1. orthorhombic ScHfN₂ in Pmmn: r²SCAN plasma energy in r2SCAN 6.45 eV, resistivity at 300 K of a square wire 8 nm wide in r2SCAN 20.0 μΩ cm, phonon-limited resistivity at 77 K by Ziman's formula in r2SCAN 0.90 μΩ cm, Drude lifetime of the electrons at 300 K in r2SCAN 9.7 fs, rise of the phonon-limited resistivity with temperature at 300 K in r2SCAN 0.471 % per K, ratio of the highest to the lowest resistivity by direction in r2SCAN 1.19
2. hexagonal HoNiP in P6₃/mmc: r²SCAN plasma energy in r2SCAN 3.62 eV, resistivity at 300 K of a square wire 8 nm wide in r2SCAN 43.1 μΩ cm, phonon-limited resistivity at 77 K by Ziman's formula in r2SCAN 4.19 μΩ cm, Drude lifetime of the electrons at 300 K in r2SCAN 12.8 fs, rise of the phonon-limited resistivity with temperature at 300 K 0.375 % per K, ratio of the highest to the lowest resistivity by direction in r2SCAN 1.56
3. tetragonal Sc₃Pd₇Au₂ in P4/mmm, spin-orbit: if heavy: the bands' velocities (r2SCAN, with PBEsol's spin-orbit correction) plasma energy in r2SCAN 3.53 eV
4. orthorhombic Sc₁₁Rh₄Al₉ in Cmmm: r²SCAN plasma energy in r2SCAN 2.52 eV, resistivity at 300 K of a square wire 8 nm wide in r2SCAN 33.8 μΩ cm, phonon-limited resistivity at 77 K by Ziman's formula in r2SCAN 5.54 μΩ cm, Drude lifetime of the electrons at 300 K in r2SCAN 16.6 fs, rise of the phonon-limited resistivity with temperature at 300 K 0.382 % per K, ratio of the highest to the lowest resistivity by direction in r2SCAN 5.65
5. Ti3CN2 in C2/c: r²SCAN plasma energy in r2SCAN 5.63 eV, resistivity at 300 K of a square wire 8 nm wide in r2SCAN 25.9 μΩ cm, phonon-limited resistivity at 77 K by Ziman's formula in r2SCAN 0.81 μΩ cm, Drude lifetime of the electrons at 300 K in r2SCAN 9.6 fs, rise of the phonon-limited resistivity with temperature at 300 K 0.485 % per K, ratio of the highest to the lowest resistivity by direction in r2SCAN 1.85
6. HfZrC2 in R-3m, spin-orbit: if heavy: the bands' velocities (r2SCAN, with PBEsol's spin-orbit correction) plasma energy in r2SCAN 3.29 eV
7. orthorhombic Lu₃S₄ in Cmmm, spin-orbit: if heavy: the bands' velocities (r2SCAN, with PBEsol's spin-orbit correction) plasma energy in r2SCAN 3.98 eV
8. NdB2C in Pmma: r²SCAN plasma energy in r2SCAN 5.20 eV, resistivity at 300 K of a square wire 8 nm wide in r2SCAN 28.4 μΩ cm, phonon-limited resistivity at 77 K by Ziman's formula in r2SCAN 1.21 μΩ cm, Drude lifetime of the electrons at 300 K in r2SCAN 10.4 fs, rise of the phonon-limited resistivity with temperature at 300 K 0.481 % per K, ratio of the highest to the lowest resistivity by direction in r2SCAN 1.23
9. Pd2AgHg in I4/mmm, spin-orbit: if heavy: the bands' velocities (r2SCAN, with PBEsol's spin-orbit correction) plasma energy in r2SCAN 6.24 eV
10. TbPd2PtB in P4mm: r²SCAN plasma energy in r2SCAN 4.22 eV, resistivity at 300 K of a square wire 8 nm wide in r2SCAN 32.6 μΩ cm, phonon-limited resistivity at 77 K by Ziman's formula in r2SCAN 2.05 μΩ cm, Drude lifetime of the electrons at 300 K 23.7 fs, rise of the phonon-limited resistivity with temperature at 300 K in r2SCAN 0.377 % per K, ratio of the highest to the lowest resistivity by direction in r2SCAN 1.51
11. cubic Sc₂TcAu in Fm-3m, spin-orbit: if heavy: the bands' velocities (r2SCAN, with PBEsol's spin-orbit correction) plasma energy in r2SCAN 3.52 eV
12. tetragonal PtZn₄ in I4/m: r²SCAN plasma energy in r2SCAN 6.70 eV, resistivity at 300 K of a square wire 8 nm wide in r2SCAN 21.3 μΩ cm, phonon-limited resistivity at 77 K by Ziman's formula in r2SCAN 2.09 μΩ cm, Drude lifetime of the electrons at 300 K in r2SCAN 10.3 fs, rise of the phonon-limited resistivity with temperature at 300 K in r2SCAN 0.348 % per K, ratio of the highest to the lowest resistivity by direction 1.10
13. Mg2PtCu in Fm-3m, spin-orbit: if heavy: the bands' velocities (r2SCAN, with PBEsol's spin-orbit correction) plasma energy in r2SCAN 7.44 eV
14. monoclinic Mg₁₀N in C2/m: r²SCAN plasma energy in r2SCAN 4.70 eV, resistivity at 300 K of a square wire 8 nm wide in r2SCAN 22.9 μΩ cm, phonon-limited resistivity at 77 K by Ziman's formula in r2SCAN 1.40 μΩ cm, Drude lifetime of the electrons at 300 K in r2SCAN 18.4 fs, rise of the phonon-limited resistivity with temperature at 300 K in r2SCAN 0.389 % per K, ratio of the highest to the lowest resistivity by direction 1.65
15. Cu2InSeS2 in Cc: r²SCAN plasma energy in r2SCAN 2.64 eV, resistivity at 300 K of a square wire 8 nm wide in r2SCAN 52.9 μΩ cm, phonon-limited resistivity at 77 K by Ziman's formula in r2SCAN 6.24 μΩ cm, Drude lifetime of the electrons at 300 K in r2SCAN 19.1 fs, rise of the phonon-limited resistivity with temperature at 300 K 0.365 % per K, ratio of the highest to the lowest resistivity by direction in r2SCAN 1.66
16. tetragonal Sc₄AsS₃ in I4/mmm: r²SCAN plasma energy in r2SCAN 5.44 eV, resistivity at 300 K of a square wire 8 nm wide in r2SCAN 35.7 μΩ cm, phonon-limited resistivity at 77 K by Ziman's formula in r2SCAN 3.71 μΩ cm, Drude lifetime of the electrons at 300 K in r2SCAN 6.1 fs, rise of the phonon-limited resistivity with temperature at 300 K in r2SCAN 0.370 % per K, ratio of the highest to the lowest resistivity by direction in r2SCAN 1.06
17. Pd5Ag3Au4 in P-4m2, spin-orbit: if heavy: the bands' velocities (r2SCAN, with PBEsol's spin-orbit correction) plasma energy in r2SCAN 4.17 eV
18. rhombohedral ReB₂ in R-3m, spin-orbit: if heavy: the bands' velocities (r2SCAN, with PBEsol's spin-orbit correction) plasma energy in r2SCAN 6.43 eV
19. cubic Ca₇LuPd₈ in Pm-3m, spin-orbit: if heavy: the bands' velocities (r2SCAN, with PBEsol's spin-orbit correction) plasma energy in r2SCAN 4.19 eV
20. white tin (Sn): the bands' velocities (r2SCAN, with PBEsol's spin-orbit correction) plasma energy in r2SCAN 8.88 eV
21. SmNiP in P63/mmc: r²SCAN plasma energy in r2SCAN 3.29 eV, resistivity at 300 K of a square wire 8 nm wide in r2SCAN 49.1 μΩ cm, phonon-limited resistivity at 77 K by Ziman's formula in r2SCAN 5.92 μΩ cm, Drude lifetime of the electrons at 300 K in r2SCAN 11.1 fs, rise of the phonon-limited resistivity with temperature at 300 K 0.372 % per K, ratio of the highest to the lowest resistivity by direction in r2SCAN 2.13
22. orthorhombic Ta₃GaAl in Cmmm, spin-orbit: if heavy: the bands' velocities (r2SCAN, with PBEsol's spin-orbit correction) plasma energy in r2SCAN 3.57 eV
23. orthorhombic HfTiN in Cmmm: the bands' velocities (r2SCAN, with PBEsol's spin-orbit correction) plasma energy in r2SCAN 3.72 eV
24. hexagonal DyCuAl in P-62m: r²SCAN plasma energy in r2SCAN 3.84 eV, resistivity at 300 K of a square wire 8 nm wide in r2SCAN 36.6 μΩ cm, phonon-limited resistivity at 77 K by Ziman's formula in r2SCAN 6.26 μΩ cm, Drude lifetime of the electrons at 300 K in r2SCAN 9.3 fs, rise of the phonon-limited resistivity with temperature at 300 K in r2SCAN 0.358 % per K, ratio of the highest to the lowest resistivity by direction in r2SCAN 1.37
25. CuCo2Te4 in Fd-3m, spin-orbit: if heavy: the bands' velocities (r2SCAN, with PBEsol's spin-orbit correction) plasma energy in r2SCAN 2.69 eV
26. monoclinic Zr₅ReOs₄ in C2/m: r²SCAN plasma energy in r2SCAN 5.38 eV, resistivity at 300 K of a square wire 8 nm wide in r2SCAN 21.7 μΩ cm, phonon-limited resistivity at 77 K by Ziman's formula 0.45 μΩ cm, Drude lifetime of the electrons at 300 K in r2SCAN 55.4 fs, rise of the phonon-limited resistivity with temperature at 300 K in r2SCAN 0.365 % per K, ratio of the highest to the lowest resistivity by direction in r2SCAN 1.08
27. Hf3B3N in R-3m, spin-orbit: if heavy: the bands' velocities (r2SCAN, with PBEsol's spin-orbit correction) plasma energy in r2SCAN 3.57 eV
28. rhombohedral Na₂CaSi₄ in R-3m: r²SCAN plasma energy in r2SCAN 1.65 eV, resistivity at 300 K of a square wire 8 nm wide in r2SCAN 53.9 μΩ cm, phonon-limited resistivity at 77 K by Ziman's formula in r2SCAN 6.75 μΩ cm, Drude lifetime of the electrons at 300 K in r2SCAN 37.5 fs, rise of the phonon-limited resistivity with temperature at 300 K in r2SCAN 0.376 % per K, ratio of the highest to the lowest resistivity by direction in r2SCAN 6.18
29. tetragonal CaPt₂AuB in I4mm: r²SCAN plasma energy in r2SCAN 2.43 eV, resistivity at 300 K of a square wire 8 nm wide in r2SCAN 59.5 μΩ cm, phonon-limited resistivity at 77 K by Ziman's formula in r2SCAN 4.69 μΩ cm, Drude lifetime of the electrons at 300 K 31.7 fs, rise of the phonon-limited resistivity with temperature at 300 K in r2SCAN 0.384 % per K, ratio of the highest to the lowest resistivity by direction in r2SCAN 1.05
30. tetragonal Ac₅InTe₄ in I4/m, spin-orbit: if heavy: the bands' velocities (r2SCAN, with PBEsol's spin-orbit correction) plasma energy in r2SCAN 2.99 eV
31. tetragonal LiAg₆Au in P4/mmm, spin-orbit: if heavy: the bands' velocities (r2SCAN, with PBEsol's spin-orbit correction) plasma energy in r2SCAN 7.64 eV
32. fluorite-type PtSn2 in Fm-3m, spin-orbit: if heavy: the bands' velocities (r2SCAN, with PBEsol's spin-orbit correction) plasma energy in r2SCAN 5.41 eV